First-principles data

According to HSE06, CdZr4N3 [P63/mmc] has a computed band-gap energy of 0.00 eV.

According to r2SCAN+U, B2Ni5O10Zr [Pmc2_1, #26] has a computed band-gap energy of 1.96 eV.

According to r²SCAN, Gd2HgS4 [I-42d] has a highest magnetic moment on any atom of 6.96 μ_B, a net magnetization of 0.00 T and a lowest energy among non-FM spin configurations, referenced to FM of -1 meV per magnetic atom.

According to r2SCAN+U, scheelite-type GdO4V has a magnetic moment per atom of 0.00 μB/atom.

According to HSE06, monoclinic Ga2S3 [Cc] has a computed direct band gap of 2.93 eV, a computed band gap in the presence of spin-orbit coupling of 2.92 eV, a calculated density of 3.51 g/cm³ and a decomposition energy (negative if stable) of -27 meV per atom. Experimentally, it has an optical gap of 3.44 eV (α, monoclinic), a band gap of 3.2 eV and a density of 3.6 g/cm³.

At the HSE06 level, CdInAlS4 (cadmium indium aluminum sulfide) [I-4, #82] shows a computed direct band gap of 3.19 eV.

At the r²SCAN level, La2RhZn [Amm2] (remark: the magnetic order is undecided) shows a magnetic moment per atom of 0.07 μB/atom.

According to r²SCAN, AlF3 (aluminum fluoride) [C2/m, #12] has a magnetic moment per atom of 0.00 μB/atom.